Simulation summary

| formula | space group | system | functional | remark | result |
|---|---|---|---|---|---|
| FeCo₂MnNi₄ | P4̄m2, tetragonal | - | RPBE | - | formation energy -0.07 eV/atom |
| La₂SbF₂Cl | P4mm, tetragonal | - | PBE | doubtful: the cell is unstable against strain in DFT | elastic constant C11 92.59 GPa; elastic constant C12 27.96 GPa; elastic constant C13 47.90 GPa; elastic constant C33 78.65 GPa; elastic constant C44 -8.77 GPa |
| HfZr₂TiN₄ | Pmm2, orthorhombic | ε_[100] = -1%, uniaxial | PBE | - | density of states within about 0.2 eV of the Fermi level 0.297 states/eV per atom; energy relative to the unstrained cell 1.623 meV/atom; uniaxial stress, positive in tension -4.447 GPa |
| Ti₂Sn₂S₅Te₃ | Pm, monoclinic | +2.4% biaxial strain parallel to (001), zero out-of-plane strain | PBE+D3(BJ) | - | density of states within about 0.4 eV of the Fermi level 0.382 states/eV per atom; energy relative to the unstrained cell 9.968 meV/atom; mean in-plane stress, positive in tension 2.779 GPa |